Calculated properties

With DFT (r2SCAN), we obtain for Zn2Sc2Zr (I4/mmm) (at the lattice parameters of Mg2Sc2Zr) a ρλ along the c-axis of 27.93 10⁻¹⁶ Ω m².